Simulation summary

Task: estimate the harmonic transition-state theory on rev-vdW-DF2 result for the reaction cyclo[CH2CH2CH2CH2CH2]* → cyclo[CH2CH2CH2CH2CH]* + H* on Si-terminated C49-TiSi2(021) (axes a < c < b) (remark: this method missed its lab check on barriers).
Answer: log10 of the rate constant of the forward reaction in s⁻¹ at 200 °C -0.6, log10 of the rate constant of the forward reaction in s⁻¹ at 300 °C 1.7, log10 of the rate constant of the forward reaction in s⁻¹ at 400 °C 3.2, log10(k_rev/s⁻¹) at 300 °C, per site at unit coverages -2.4 and log10 of the probability of reaction per surface impingement from the gas at 300 °C -10.9

Task: estimate the harmonic transition-state theory on r2SCAN+rVV10//rev-vdW-DF2 result for the reaction (MeCp)* → cyclo[C(CH2)CHCHCHCH]* + H* on Si-terminated PtSi(011) (axes b < a < c) (remark: the same calculation in rev-vdW-DF2 missed its lab check on barriers; the barrier may be too low, as DFT didn't follow the whole path).
Answer: log10 of the rate constant of the forward reaction in s⁻¹ at 200 °C 4.4, log10 of the rate constant of the forward reaction in s⁻¹ at 300 °C 6.0, log10 of the rate constant of the forward reaction in s⁻¹ at 400 °C 7.2 and log10(k_rev/s⁻¹) at 300 °C, per site at unit coverages -2.2

Task: estimate the harmonic transition-state theory on RPBE//rev-vdW-DF2 result for the elementary step cyclo[C(CHCH3)CHCHCHCH]* + O* -> cyclo[C(CHCH2)CHCHCHCH]* + OH* on the Ir(111) surface (remark: a lower path, on which other bonds change too, may exist).
Answer: log10 k_fwd (s⁻¹ per site, unit coverages) at 200 °C -2.7, log10 k_fwd (s⁻¹ per site, unit coverages) at 300 °C 0.1, log10 k_fwd (s⁻¹ per site, unit coverages) at 400 °C 2.1 and log10(k_rev/s⁻¹) at 300 °C, per site at unit coverages 2.8

Q: What does harmonic transition-state theory on rev-vdW-DF2 give for the reaction N(CH3)2* + O* → CH3NCH2* + OH* on Ru(0001) (remark: this method missed its lab check on barriers)?
A: The log10 k_fwd (s⁻¹ per site, unit coverages) at 200 °C is -0.6, the log10 k_fwd (s⁻¹ per site, unit coverages) at 300 °C is 1.7, the log10 k_fwd (s⁻¹ per site, unit coverages) at 400 °C is 3.4 and the log10(k_rev/s⁻¹) at 300 °C, per site at unit coverages is 4.5.

Q: What does harmonic transition-state theory on rev-vdW-DF2 give for the dissociation of adsorbed CH3C(CH)N into adsorbed CH3C(C)N and H on Co(0001) (remark: this method missed its lab check on barriers)?
A: The log10 of the rate constant of the forward reaction in s⁻¹ at 200 °C is 7.5, the log10 of the rate constant of the forward reaction in s⁻¹ at 300 °C is 8.5, the log10 of the rate constant of the forward reaction in s⁻¹ at 400 °C is 9.2 and the log10(k_rev/s⁻¹) at 300 °C, per site at unit coverages is 8.3.

Q: What does harmonic transition-state theory on rev-vdW-DF2 give for the reaction Mo(EtCp)2* + O* → Mo(EtCp)* + cyclo[C(CH2CH3)(O)CHCHCHCH]* on Mo(110) (remark: this method missed its lab check on barriers; the saddle is only one stage's, and another may be higher; a lower path, on which other bonds change too, may exist; DFT didn't follow the whole path)?
A: The log10 k_fwd (s⁻¹ per site, unit coverages) at 200 °C is -19.6, the log10 k_fwd (s⁻¹ per site, unit coverages) at 300 °C is -14.0, the log10 k_fwd (s⁻¹ per site, unit coverages) at 400 °C is -10.1 and the log10(k_rev/s⁻¹) at 300 °C, per site at unit coverages is 0.4.

Task: estimate the harmonic transition-state theory on optB88-vdW//rev-vdW-DF2 result for C2H6_ads → C2H5_ads + H_ads on silicon-terminated tetragonal WSi2(112) (remark: the same calculation in rev-vdW-DF2 missed its lab check on barriers).
Answer: log10 of the rate constant of the forward reaction in s⁻¹ at 200 °C -2.3, log10 of the rate constant of the forward reaction in s⁻¹ at 300 °C 0.0, log10 of the rate constant of the forward reaction in s⁻¹ at 400 °C 1.7, log10(k_rev/s⁻¹) at 300 °C, per site at unit coverages -6.5 and log10 of the probability of reaction per surface impingement from the gas at 300 °C -11.5

Q: What does harmonic transition-state theory on r2SCAN+rVV10//rev-vdW-DF2 give for the reaction Ti(NH3)CpCl3* → Ti(NH2)CpCl3* + H* on N/Ti-terminated TiN(100) (remark: the same calculation in rev-vdW-DF2 missed its lab check on barriers)?
A: The log10 of the rate constant of the forward reaction in s⁻¹ at 200 °C is 8.1, the log10 of the rate constant of the forward reaction in s⁻¹ at 300 °C is 8.8, the log10 of the rate constant of the forward reaction in s⁻¹ at 400 °C is 9.3 and the log10(k_rev/s⁻¹) at 300 °C, per site at unit coverages is 3.0.

Task: estimate the harmonic transition-state theory on r2SCAN+rVV10//rev-vdW-DF2 result for Rh(cyclo[C(CH2)CHCHCHCH])(chd)* → Rh(chd)* + cyclo[C(CH2)CHCHCHCH]* on Rh(111) (chd: 1,3-cyclohexadiene) (remark: the same calculation in rev-vdW-DF2 missed its lab check on barriers; no saddle, as the path falls straight to the products; the slab's lower magnetic state isn't used).
Answer: log10 of the rate constant of the forward reaction in s⁻¹ at 200 °C 10.8, log10 of the rate constant of the forward reaction in s⁻¹ at 300 °C 11.1, log10 of the rate constant of the forward reaction in s⁻¹ at 400 °C 11.4 and log10(k_rev/s⁻¹) at 300 °C, per site at unit coverages 8.3

Task: estimate the harmonic transition-state theory on r2SCAN+rVV10//rev-vdW-DF2 result for the reaction cyclo[CH(SiI2)CHCHCHCH]* → cyclo[CH(SiI)CHCHCHCH]* + I* on Ru/Si-terminated CsCl-type RuSi(110) (remark: the same calculation in rev-vdW-DF2 missed its lab check on barriers).
Answer: log10 of the rate constant of the forward reaction in s⁻¹ at 200 °C 10.1, log10 of the rate constant of the forward reaction in s⁻¹ at 300 °C 10.5, log10 of the rate constant of the forward reaction in s⁻¹ at 400 °C 10.8 and log10(k_rev/s⁻¹) at 300 °C, per site at unit coverages 7.0

Task: estimate the harmonic transition-state theory on r2SCAN+rVV10//rev-vdW-DF2 result for splitting of chemisorbed SiFI3 into adsorbed SiFI2 and an iodine adatom on Si-terminated Mo3Si(110) (remark: the same calculation in rev-vdW-DF2 missed its lab check on barriers; the barrier may be too low, as DFT didn't follow the whole path).
Answer: log10 of the rate constant of the forward reaction in s⁻¹ at 200 °C 10.8, log10 of the rate constant of the forward reaction in s⁻¹ at 300 °C 11.1, log10 of the rate constant of the forward reaction in s⁻¹ at 400 °C 11.3, log10(k_rev/s⁻¹) at 300 °C, per site at unit coverages 6.1 and log10 of the probability of reaction per surface impingement from the gas at 300 °C 0.0

Task: estimate the harmonic transition-state theory on rev-vdW-DF2 result for the reaction CH3CH(CH)NCHCH* → CH3C(CH)NCHCH* + H* on Ni/Si-terminated NiSi(010) (axes b < a < c) (remark: this method missed its lab check on barriers).
Answer: log10 of the rate constant of the forward reaction in s⁻¹ at 200 °C 5.3, log10 of the rate constant of the forward reaction in s⁻¹ at 300 °C 6.6, log10 of the rate constant of the forward reaction in s⁻¹ at 400 °C 7.6 and log10(k_rev/s⁻¹) at 300 °C, per site at unit coverages 3.6